Calculated properties

LAK on r2SCAN geometries gives an In atom (bonded to 5 O; 3.41 Å from the defect) at an O vacancy with one H 4.1 Å away (charge +1; as H on metal; the missing O was bonded to 2 Ga and 1 Zn; the metals nearest to the vacant site are Zn at 2.0 Å, Ga at 2.5 Å, Ga at 3.3 Å, In at 3.6 Å and In at 3.7 Å) in reduced-density amorphous InGaZnO₄ (ρ = 4.75 g cm⁻³) (remark: such values missed their lab check, which had only other elements; a learned potential made the glass; includes a lasting rearrangement of the glass) a quadrupole coupling C_Q of ¹¹⁵In of 251 MHz.
r2SCAN predicts that an In atom (bonded to 5 O; to 6 O without the defect; 2.55 Å from the defect) at an O vacancy holding one H (charge -1; as H on metal; the missing O was bonded to 3 In and 1 Zn; nearest metals In at 1.9 Å, In at 2.1 Å, In at 2.6 Å, Zn at 2.7 Å and In at 2.9 Å) in amorphous indium zinc oxide with an atomic In:Zn ratio of 2:1 (remark: such values missed their lab check, which had only other elements; a learned potential made the glass; it may ionize in a larger cell; metals trap two of the electrons, and in HSE06 such forms are almost never as stable as charge +1) has a quadrupole coupling C_Q of ¹¹⁵In of -204 MHz and a field-gradient asymmetry η of 0.74.
r2SCAN with semicore states predicts that an In atom (bonded to 6 O at 2.11 to 2.24 Å) in non-crystalline In–Ga–Zn oxide with [In]:[Ga]:[Zn] = 2:3:1 (quenched, defect-free, sample ID 6) (remark: such values missed their lab check, which had only other elements; a learned potential made the glass) has a quadrupole coupling C_Q of ¹¹⁵In of -126 MHz.
r2SCAN gives an In atom (with a share of the trapped electrons; neighbours O at 2.08, 2.12, 2.47 and 2.56 Å; nearest metal Zn at 2.54 Å; 1.86 Å from the defect) at an O vacancy holding one H (charge -1; as H on metal; the missing O was bonded to 1 In and 2 Zn; nearest metals Zn at 1.7 Å, In at 1.9 Å, Zn at 2.0 Å, Zn at 3.1 Å and Zn at 3.4 Å) in amorphous indium zinc oxide with an atomic In:Zn ratio of 1:1 (remark: such values missed their lab check, which had only other elements; a learned potential made the glass; it may ionize in a larger cell; metals trap two of the electrons, and in HSE06 such forms are almost never as stable as charge +1) a quadrupole coupling C_Q of ¹¹⁵In of -447 MHz and a field-gradient asymmetry η of 0.77.
r2SCAN gives an In atom (bonded to 6 O; 3.72 Å from the defect) at interstitial H (charge -1; as H on metal; nearest metals In at 1.7 Å, In at 1.8 Å, In at 2.7 Å, Zn at 3.4 Å and Zn at 3.6 Å) in amorphous indium zinc oxide with an atomic In:Zn ratio of 5:1 (remark: such values missed their lab check, which had only other elements; a learned potential made the glass; usually not the lowest form at this charge) a quadrupole coupling C_Q of ¹¹⁵In of -172 MHz and a field-gradient asymmetry η of 0.75.
LAK on r2SCAN geometries predicts that an In atom (bonded to 6 O; 2.65 Å from the defect) at two interstitial H from a split H2 (charge 0; as one H on metal and a hydroxyl; the metals nearest to either H are In at 1.9 Å, In at 2.0 Å, In at 2.5 Å, In at 2.6 Å and In at 2.7 Å) in non-crystalline In–Ga–Zn oxide with [In]:[Ga]:[Zn] = 10:1:1 (remark: such values missed their lab check, which had only other elements; a learned potential made the glass) has a quadrupole coupling C_Q of ¹¹⁵In of -208 MHz.
r2SCAN gives an In atom (bonded to 6 O; 3.60 Å from the defect) at an O vacancy holding one H (charge -1; as H on metal; the missing O was bonded to 1 In and 2 Ga; nearest metals In at 1.7 Å, Ga at 1.9 Å, Ga at 2.4 Å, In at 3.2 Å and Ga at 3.4 Å) in amorphous In-Ga oxide (In:Ga = 2:1) (remark: such values missed their lab check, which had only other elements; a learned potential made the glass; it may ionize in a larger cell; metals trap two of the electrons, and in HSE06 such forms are almost never as stable as charge +1) a quadrupole coupling C_Q of ¹¹⁵In of 321 MHz and a field-gradient asymmetry η of 0.32.
LAK on r2SCAN geometries gives an In atom (neighbours O at 2.09, 2.10, 2.14, 2.16 and 2.18 Å; nearest metal Zn at 2.96 Å; 2.33 Å from the defect) at an O vacancy (charge +2; the missing O was bonded to 3 In; nearest metals In at 2.3 Å, In at 2.4 Å, In at 2.5 Å, Zn at 3.2 Å and In at 3.4 Å) in non-crystalline In–Ga–Zn oxide with [In]:[Ga]:[Zn] = 2:1:2 (remark: such values missed their lab check, which had only other elements; a learned potential made the glass; includes a lasting rearrangement of the glass; the sign means little, as η is near 1) a quadrupole coupling C_Q of ¹¹⁵In of 260 MHz and a field-gradient asymmetry η of 0.91.